Simulation summary

Q: What does PBEsol+DMFT give for the Zr4CrZn3 (1 1 0) surface (P4/mmm, No. 123) (6.9 Å thin film)?
A: The long-time d-shell moment in the paramagnet (maximum over sites) is 1.749 μB, the largest unscreened (instantaneous) d-shell local moment is 2.637 μB and the effective mass enhancement is 1.472.

Task: estimate the PBEsol+DMFT result for CoAg2Al2 (I4mm, No. 107).
Answer: long-time d-shell moment in the paramagnet (maximum over sites) 0.419 μB, largest unscreened (instantaneous) d-shell local moment 1.407 μB and effective mass enhancement 1.580

Task: estimate the PBEsol+DMFT result for Fe(Ga) in Nb2GaC MAX phase (Fe doping level: 12.5%).
Answer: long-time d-shell moment in the paramagnet (maximum over sites) 2.162 μB and largest unscreened (instantaneous) d-shell local moment 2.536 μB

Task: estimate the PBEsol+DMFT result for the (001) surface of LaRhGe (C2/m) (5.2 Å film).
Answer: long-time d-shell moment in the paramagnet (maximum over sites) 0.032 μB, largest unscreened (instantaneous) d-shell local moment 1.194 μB and effective mass enhancement 1.018

Task: estimate the PBEsol+DMFT result for Ti(W) in CrWN2 (Cm, No. 8) (site fraction 1/8).
Answer: long-time d-shell moment in the paramagnet (maximum over sites) 2.452 μB and largest unscreened (instantaneous) d-shell local moment 2.832 μB

Task: estimate the PBEsol+DMFT result for Y4MnRe5Ni2Si8 (I-42m).
Answer: long-time d-shell moment in the paramagnet (maximum over sites) 2.665 μB and largest unscreened (instantaneous) d-shell local moment 3.026 μB

Q: What does PBEsol+DMFT give for Nb2MnRu3 (P4/mmm, No. 123)?
A: The long-time d-shell moment in the paramagnet (maximum over sites) is 3.766 μB and the largest unscreened (instantaneous) d-shell local moment is 3.897 μB.

Task: estimate the PBEsol+DMFT result for Sn(Cr) in Cr2Si2O7 (C2/m, No. 12) (site fraction 1/6) (remark: not the ground state).
Answer: long-time d-shell moment in the paramagnet (maximum over sites) 2.954 μB and largest unscreened (instantaneous) d-shell local moment 3.077 μB